Calculations on CH₂NH(ads) → CH₂(ads) + NH(ads) on CoSi₂(111) with Si termination with RPBE//rev-vdW-DF2 (remark: the barrier may be too low, as DFT didn't follow the whole path) yield an activation barrier from the adsorbed reactant of 1.12 eV and an energy of the transition state relative to the gas-phase reactant of 0.23 eV. With rev-vdW-DF2, we obtain for the dissociation of adsorbed N(CH₃)₂ into adsorbed CH₃NCH₂ and H on W(110) (remark: this method missed its lab check) an activation barrier from the adsorbed reactant of 0.49 eV. Calculations on TaF₄* → TaF₃* + F* on the Si-terminated TaSi₂(10-12) surface with RPBE//rev-vdW-DF2 (remark: the barrier may be far too high, as the path may not begin at the reactant's lowest pose) yield an activation barrier from the adsorbed reactant of 0.94 eV. Calculations on the elementary step CH₃C(CH₃)NCH* → CH₃C(CH₃)NC* + H* at the Ni/Si-terminated (111) surface of NiSi with optB88-vdW//rev-vdW-DF2 (remark: the same calculation in rev-vdW-DF2 missed its lab check) yield an activation barrier from the adsorbed reactant of 1.31 eV. Calculations on CH₃OH* ⟶ CH₃O* + H* at the Al-terminated (110) facet of γ-phase TiAl with RPBE//rev-vdW-DF2 yield an activation barrier from the adsorbed reactant of 0.51 eV and an energy of the transition state relative to the gas-phase reactant of 0.22 eV. Calculations on the reaction Si3H8* → SiH3SiH2SiH2* + H* on Si-terminated hexagonal MoSi2(10-11) with r2SCAN+rVV10//rev-vdW-DF2 (remark: the same calculation in rev-vdW-DF2 missed its lab check; the saddle has no imaginary mode on a rigid slab; the saddle is mainly another motion than the bond's breaking) yield an activation barrier from the adsorbed reactant of 0.30 eV and an energy of the transition state relative to the gas-phase reactant of -0.19 eV. Calculations on the reaction CCHNHC* → CCHNC* + H* on Ni(111) with r2SCAN+rVV10//rev-vdW-DF2 (remark: the same calculation in rev-vdW-DF2 missed its lab check) yield an activation barrier from the adsorbed reactant of 1.39 eV. With rev-vdW-DF2, we obtain for NH₃(ads) → NH₂(ads) + H(ads) on acetylacetonate-covered Ir(111) (3.1 ligands/nm²) (1.61 nm² cell, acac: acetylacetonate) (remark: this method missed its lab check on clean surfaces' barriers; the layer rearranges into a higher form than its reference, and a lower one may exist; the layer has a lower arrangement that the search missed; the layer rearranges into a lower form than its reference; the search may have missed a lower arrangement of the layer) an activation barrier from the adsorbed reactant of 1.22 eV. With r2SCAN+rVV10//rev-vdW-DF2, we obtain for cleavage of adsorbed cyclo[CH(SiH₃)CHCHCHCH] into adsorbed cyclopentadienyl and adsorbed SiH₃ on the Si-terminated Mo₃Si(110) surface (remark: the same calculation in rev-vdW-DF2 missed its lab check) an activation barrier from the adsorbed reactant of 0.35 eV and an energy of the transition state relative to the gas-phase reactant of -1.81 eV. Calculations on the dissociation of adsorbed NBN into adsorbed BN and N on Ru(0001) with r2SCAN+rVV10//rev-vdW-DF2 (remark: the same calculation in rev-vdW-DF2 missed its lab check) yield an activation barrier from the adsorbed reactant of 1.26 eV. With r2SCAN+rVV10//rev-vdW-DF2, we obtain for the reaction Co(CH3CH(CH2)NC(CH3)NCH(CH3)CH3)(iPr-amd)* → Co(iPr-amd)* + CH3CH(CH2)NC(CH3)NCH(CH3)CH3* on Al/Co-terminated CoAl(110) (iPr-amd: N,N'-diisopropylacetamidinate) (remark: the same calculation in rev-vdW-DF2 missed its lab check; the energy of spin polarization is rev-vdW-DF2's; the program warned about an electronic state; the slab's lower magnetic state isn't used) an activation barrier from the adsorbed reactant of 0.73 eV. Calculations on the reaction cyclo[CH2CH2CHCHCH]* → CpH* + H* on Si-terminated C49-TiSi2(021) (axes a < c < b) with rev-vdW-DF2 (remark: this method missed its lab check) yield an activation barrier from the adsorbed reactant of 1.07 eV. Calculations on the dissociation of adsorbed CH₃CO into adsorbed CH₃C and O on Mo(110) with optB88-vdW//rev-vdW-DF2 (remark: the same calculation in rev-vdW-DF2 missed its lab check) yield an activation barrier from the adsorbed reactant of 0.21 eV. With optB88-vdW//rev-vdW-DF2, we obtain for CH₃CH(CH₃)NCHCNC(CH₂)CH₃(ads) → CH₃CH(CH₃)NCHC(ads) + CH₃C(CH₂)N(ads) on NiSi₂(111) with Si termination (remark: the same calculation in rev-vdW-DF2 missed its lab check) an activation barrier from the adsorbed reactant of 0.98 eV. Calculations on the reaction Al(CH3)* → Al* + CH3* on Al-terminated RuAl(100) with optB88-vdW//rev-vdW-DF2 (remark: the same calculation in rev-vdW-DF2 missed its lab check) yield an activation barrier from the adsorbed reactant of 0.11 eV. Calculations on scission of surface-bound RhCl(PF₃)₂ into surface-bound RhCl(PF₃) and PF₃ on the Al/Rh termination of RhAl(110) with RPBE//rev-vdW-DF2 (remark: it probably has a faster way to split; only an estimate, as no saddle converged) yield an activation barrier from the adsorbed reactant of 0.57 eV and an energy of the transition state relative to the gas-phase reactant of -0.99 eV. Calculations on the elementary step CH₃NH₂* → CH₃NH* + H* at the Al/Sc-terminated (111) surface of Al₃Sc with rev-vdW-DF2 (remark: this method missed its lab check) yield an activation barrier from the adsorbed reactant of 1.17 eV and an energy of the transition state relative to the gas-phase reactant of 0.00 eV. With RPBE//rev-vdW-DF2, we obtain for the elementary step TaF₄* → TaF₃* + F* on the N-terminated (10-11) surface of ε-phase TaN an activation barrier from the adsorbed reactant of 0.44 eV. With RPBE//rev-vdW-DF2, we obtain for the reaction Mo(N(CH3)2)4(NH)* → Mo(N(CH3)2)3(NH)* + N(CH3)2* on Mo/N-terminated β-Mo2N(001) an activation barrier from the adsorbed reactant of 0.17 eV. Calculations on scission of RhH* to Rh* + H* on MnP-structured RhSi(011) with Si termination (axes b < a < c) with optB88-vdW//rev-vdW-DF2 (remark: the same calculation in rev-vdW-DF2 missed its lab check) yield an activation barrier from the adsorbed reactant of 0.59 eV. With optB88-vdW//rev-vdW-DF2, we obtain for the CH₂NH* → CH₂* + NH* step on the Si-terminated IrSi(011) surface, indexed with b < a < c (remark: the same calculation in rev-vdW-DF2 missed its lab check) an activation barrier from the adsorbed reactant of 1.72 eV and an energy of the transition state relative to the gas-phase reactant of 0.09 eV. Calculations on CH₂N* → CH₂* + N* on the Si-terminated Mo₅Si₃(110) surface with r2SCAN+rVV10//rev-vdW-DF2 (remark: the same calculation in rev-vdW-DF2 missed its lab check) yield an activation barrier from the adsorbed reactant of 1.49 eV. Calculations on breakdown of CH₃N(CH)CH₂ already adsorbed on copper (111) into CH₃NCH* and CH₂* with rev-vdW-DF2 (remark: this method missed its lab check) yield an activation barrier from the adsorbed reactant of 1.35 eV. With rev-vdW-DF2, we obtain for the dissociation of adsorbed CH₃C(O)CHCHCHCH into adsorbed CH₃C(O)CHCHCHC and H on Rh(211) (remark: this method missed its lab check) an activation barrier from the adsorbed reactant of 0.25 eV.